regular Ga-O bond near the interface of Al2O3-covered Al0.25Ga0.75N(0001), 0.1 Å into the amorphous Al2O3 from interface 1, the Ga face, (0001), of Al0.25Ga0.75N against Al2O3, total charge 0, reaction: Ga-O + H2 → Ga-H + H-O
functional: HSE06
remark: one path at one site in one model; not checked against measurements
forward reaction barrier: 0.87 eV
activation energy of the reverse reaction: 0.47 eV
ΔE = E_final − E_initial: 0.40 eV

amorphous In-Ga-Zn oxide (In:Ga:Zn = 1:3:2), O atom (of a hydroxyl; neighbours Ga at 1.88 Å (which has 5 O), In at 2.59 Å (6 O); H at 0.968 Å; 0.97 Å from the defect) at interstitial H (charge +1; as a hydroxyl; nearest metals Ga at 2.4 Å, Zn at 2.6 Å, In at 3.0 Å, Ga at 3.1 Å and Zn at 3.3 Å)
functional: HSE06 ΔSCF on r2SCAN geometries
remark: a learned potential made the glass; without the cell's charged background, about 0.2 eV higher per unit of positive charge
ΔEB(O 1s) with respect to the pristine-film O average: 1.11 eV

amorphous Ga2O3 (a-Ga2O3), Ga atom (bonded to 4 O at 1.84 to 1.89 Å), quenched structure 8, no defects
functional: HSE06 on r2SCAN geometries
remark: such values missed their lab check; a learned potential made the glass
⁷¹Ga quadrupolar coupling constant C_Q: 10.0 MHz

a single O adatom on Os(0001)
functional: r2SCAN+rVV10
remark: this method missed its lab check on barriers
surface migration energy by the hopping mechanism, easiest direction: 0.819 eV

Ta2N (space group P-31m), cadmium substitutional on nitrogen, lowest-energy inequivalent site
functional: r2SCAN
QTAIM atomic charge q(Cd): -1.18 e
Cd magnetic moment: 0 Bohr magnetons
trace of the relaxation volume tensor: 23.3 Å³
d_min(Cd-Ta): 2.52 Å
d_min(Cd-N): 3.15 Å

interstitially incorporated Ti in amorphous LaAlO3, q = +1, mean over supercells
functional: r2SCAN
remark: a learned potential made the glass; charge or spin leaves the guest in some cells
atoms-in-molecules charge of Ti in the pre-migration state: 1.27 e
net magnetic moment (spin) before the hop: 2 Bohr magnetons
nearest-neighbour distance of Ti in the initial state of migration: 1.97 Å
initial-state strain energy of the glass matrix for migration: 3.24 eV

freestanding (-111)-oriented monoclinic HfO2 (P21/c) thin film with a thickness of 6 cation layers, 2 Hf of the second cation layer replaced by Dy, with 1 O vacancy, per 44 Å² cell, no adsorbates
functional: one-shot HSE06 on r2SCAN+rVV10 orbitals and geometries
remark: not checked against measurements; includes a move of the O vacancy to the surface; the k-mesh can miss a band edge; 4f levels left out
electron affinity (E_vac − EC), near-dopant face: 1.74 eV

near-interface H_i at the GaN(0001)/HfO2 interface, GaN side of interface 1 ((0001) Ga face, adjoining HfO2), distance 2.5 Å, bonded neighbors 1 N for charge +1 and 3 Ga for charge -1
functional: r2SCAN
remark: one site in one model; a metastable level in HSE06; the same calculation in HSE06 missed its lab check
ε(0/-1) − E_VBM, GaN: 1.36 eV

corundum (Al2O3), lanthanum substitutional on aluminum adjacent to a calcium substitutional on aluminum, lowest formation energy configuration for each q
functional: DD-r2SCAN
remark: not checked against measurements
defect relaxation volume in charge state -1 at EF = E_VBM: 29.3 Å³
defect relaxation volume in charge state -1 at EF = E_CBM: 21.3 Å³
dE_f/dε_∥ ((001) biaxial strain, tension positive, charge state -1, EF = E_VBM): -1149 meV/%
strain derivative of the defect formation energy for uniaxial stress along [100] (tensile strain positive), charge state -1, EF at the VBM, minimum over defect orientations: -432 meV/%
strain coefficient of the formation energy (tension positive) for uniaxial loading along [100] with free lateral relaxation, most positive over orientations, charge -1, Fermi level at EV: -391 meV/%

amorphous oxide of Ga and Zn in the atomic ratio 5:1, O atom (bonded to 2 Ga and 1 Zn at 1.85 to 1.94 Å), quenched structure 5, no defects
functional: HSE06 on r2SCAN geometries
remark: such values missed their lab check; a learned potential made the glass
nuclear quadrupole coupling constant C_Q of ¹⁷O: 6.79 MHz

dangling bond of O3≡Ge• type near the Ge(001)/GeO2 interface, 3.7 Å into the amorphous GeO2 from interface 2, total charge 0, reaction: Ge-H + HCl → Ge-Cl + H2
functional: HSE06
remark: one path at one site in one model; the reactants have a lower arrangement; not checked against measurements
forward reaction barrier: 2.51 eV
ΔE = E_final − E_initial: 0.46 eV

SiH3 on Si-terminated tetragonal MoSi2(112) with 4.8 preadsorbed Cl atoms per nm², in-plane cell area 1.24 nm²
functional: rev-vdW-DF2
remark: this method missed its lab check on clean surfaces; the surface itself rearranges; the layer rearranges into a higher form than its reference, and a lower one may exist
formation energy (reference species: SiH4(g), H2(g)): -0.29 eV
change in adsorption energy relative to the clean surface (positive = weaker binding): 0.50 eV